Calculated properties

| compound | space group | case | method | result |
|---|---|---|---|---|
| Co2Sn13 (20-1) surface | P-1 | non-spin-polarized | DFT-r2SCAN | vacuum work function 4.25 eV |
| Sc16CdGe11 | P-4 | - | DFT-r2SCAN | shear elastic modulus 48 GPa; Young's modulus 120 GPa |